Simulation summary

PBEsol on HSE06 geometries predicts that In_Ga-Fe_Ga in beta-Ga2O3 (charge +1, spin 2, on the Ga site with 6 O at a mean 2.00 Å and the Ga site with 6 O at a mean 2.00 Å, about C1 symmetry) (remark: the ground state is unsure) has a total spin population on the Fe atoms of 3.20 electrons, a total spin population on the Ga atoms of 0.06 electrons, a total spin population on the In atoms of 0.01 electrons and a total spin population on the O atoms of 0.74 electrons.